First-principles data

## the gas-phase dissociative ionization e⁻ + SnMe3(NC4H8) → SnMe3 + NC4H8⁺ (rearranged) + 2 e⁻, ligand: pyrrolidino
B2GP-PLYP-D3(BJ)//ωB97X-D3(BJ) results
remark: not checked against measurements
thermodynamic threshold (T = 0 K): 7.94 eV

## the gas-phase dissociative electron attachment e⁻ + MoCl → Mo + Cl⁻
PBE0-D3(BJ)//ωB97X-D3(BJ) results
remark: not checked against measurements
thermodynamic threshold (T = 0 K): 0.23 eV

## the gas-phase dissociative ionization e⁻ + ScH2(OH) → ScH2⁺ + OH + 2 e⁻
ωB97M-V//ωB97X-D3(BJ) results
remark: not checked against measurements; a ground state's spin is unsure
thermodynamic threshold (T = 0 K): 12.25 eV

## gas-phase dissociative ionization e⁻ + OsMe4 → OsMe3⁺ + CH3 + 2 e⁻
CCSD(T)//ωB97X-D3(BJ) results
remark: not checked against measurements
thermodynamic threshold (T = 0 K): 10.15 eV

## the gas-phase ion-pair formation e⁻ + GaH(OMe)2 → Ga(OMe)2⁺ + H⁻ + e⁻
CCSD(T)//ωB97X-D3(BJ) results
remark: not checked against measurements
thermodynamic threshold (T = 0 K): 10.09 eV

## dissociative ionization of gas-phase GeH2(OH) by electron impact to give GeH(OH)⁺ + H + 2e⁻
ωB97M-V//ωB97X-D3(BJ) results
remark: not checked against measurements
thermodynamic threshold (T = 0 K): 10.74 eV

## gas-phase dissociative electron attachment e⁻ + HfCpF2 → HfCpF⁻ + F
B2GP-PLYP-D3(BJ)//ωB97X-D3(BJ) results
remark: not checked against measurements
thermodynamic threshold (T = 0 K): 6.17 eV

## gas-phase dissociative electron attachment e⁻ + GeMeBr → GeMe⁻ + Br
B2GP-PLYP-D3(BJ)//ωB97X-D3(BJ) results
remark: not checked against measurements
thermodynamic threshold (T = 0 K): 2.83 eV

## gas-phase dissociative ionization e⁻ + Hacnac → CH3NHC(CH3)CHCO⁺ + CH3 + 2 e⁻, parent molecule: 4-methylamino-3-penten-2-one
B2GP-PLYP-D3(BJ)//ωB97X-D3(BJ) results
remark: this method's mean absolute error is over its lab check's limit
thermodynamic threshold (T = 0 K): 9.00 eV

## Cl⁻ + Si(SiH3)⁺ ion-pair channel of gas-phase Si(SiH3)Cl under electron impact
ωB97M-V//ωB97X-D3(BJ) results
remark: not checked against measurements
thermodynamic threshold (T = 0 K): 8.30 eV

## dissociation of an isolated AlCl2Br molecule into AlClBr and Cl⁻ upon capture of a free electron
ωB97M-V//ωB97X-D3(BJ) results
remark: not checked against measurements
thermodynamic threshold (T = 0 K): 1.39 eV

## electron-induced dipolar dissociation of gaseous FSO3H into SO2F⁺ and OH⁻, parent molecule: fluorosulfonic acid
CCSD(T)//ωB97X-D3(BJ) results
remark: not checked against measurements
thermodynamic threshold (T = 0 K): 12.73 eV